First-principles data

α-cristobalite SiO$_{2}$(101) with a single-silanol surface concentration of 4.9 × 10¹⁴ cm⁻², reaction La-O-H* + InMe3 → La-O-InMe2* + CH4 (next cycle's ligand exchange; following O-H* + LaCp3 → O-La(C5H5)2* + CpH and then O-La(C5H5)2* + H2O → O-La(C5H5)(OH)* + CpH and then O-La(C5H5)(OH)* + H2O → O-La(OH)2* + CpH; the grafted La is bonded to two O and two OH of the surface), 1.63 nm² cell / r2SCAN+rVV10 (remark: the reference surface relaxed to a lower form; the starting fragment isn't quite the equation's) / TS bond length of the new H-C bond: 1.50 Å / TS bond length of the new In-O bond: 2.45 Å / TS bond length of the scissile O-H bond: 1.16 Å / TS bond length of the scissile In-C bond: 2.42 Å / lower bound on the imaginary frequency of the transition state: 828 cm^-1